Calculations on KMg4Bi3 [R-3m] with HSE06 (remark: without LO-TO splitting) yield a maximum zone-center phonon frequency (no LO-TO splitting) of 288 cm^-1.
Calculations on CoWF6 [R-3] with HSE06 yield a formation energy per atom of -2.52 eV/atom.
Calculations on CdMgO2 [P63/mmc] with WC yield a theoretical band gap of 0.00 eV.
Calculations on InGa2Al3P6 [P-4m2] (at 1 gigapascals) with r2SCAN (remark: doubtful: differences from other cells or methods may come from unequal k-meshes, smearings or other settings) yield a minimum optical phonon frequency ω_min at the Γ point (imaginary modes negative) of 66.76 cm^-1.
Calculations on BaSrPF [P4/nmm] with PET-MAD-S 1.6 (machine-learned potential) (remark: without LO-TO splitting) yield a maximum zone-center phonon frequency (no LO-TO splitting) of 259 cm^-1.
Calculations on Ni2Co3 [R-3m] with PBEsol yield a volume of 10.4 Å^3/atom.
Calculations on Ge3C [R-3m] with HSE06 yield a density of states N(E) averaged over approximately E_F ± 0.2 eV of 0.054 states/eV per atom.
Calculations on Ba3CdO4 [Cmmm] (in the Ba3SrO4 lattice) with r²SCAN+D3(BJ) yield a minimum optical phonon frequency ω_min at the Γ point (imaginary modes negative) of -129.5 cm^-1, a mean high-frequency relative permittivity of 4.478 and a mean long-wavelength refractive index of 2.116.